crystal; symmetry; functional; remark; formation energy per atom [eV/atom]
Sr5CaSeTe5; Cm; PBEsol; -; -1.76
Ti2CoPd; P4/mmm; r2SCAN; -; -0.45
monoclinic SiGe₅C₄; No. 8; MS2; doubtful: it includes the strain energy of another functional's geometry; 0.40
monoclinic Cd₅HgO₆; No. 12; PBEsol+D3; doubtful: it includes the strain energy of another functional's geometry; -1.23